{"formula": "chalcopyrite AgGaTe2", "case": "point defect Ru_Ag, 1-in-8 replacement", "xc": "AK13", "remark": "doubtful", "net spin magnetisation per cell [μ_B]": 0.333, "maximum local spin moment [μ_B]": 0.253}
{"formula": "NaAgCl6", "sg": "P-1, #2", "case": "neutral point defect Na_i, periodic cell with 32 atoms", "xc": "BEEF-vdW", "remark": "doubtful", "net spin magnetisation per cell [μ_B]": 0.001, "maximum local spin moment [μ_B]": 0.000}